| Formula | Space group | System | Functional | Remark | Result |
|---|---|---|---|---|---|
| Cd2Zn2S3Se | R3m | Sb substituting for Cd (site 1 of 2), 1 in 8 | r2SCAN+rVV10 | - | net spin magnetic moment per cell 0.926 Bohr magnetons; largest on-site spin moment 0.276 Bohr magnetons |
| MgAgAs-type TiPtGe | - | Co_Ti center, 1-in-8 replacement | PBEsol+SOC | doubtful: the moment doesn't fit the electron count, so bands are partly filled on this k-mesh | net spin magnetic moment per cell 3.788 Bohr magnetons; largest on-site spin moment 2.141 Bohr magnetons; largest orbital moment magnitude on any atom 0.182 Bohr magnetons |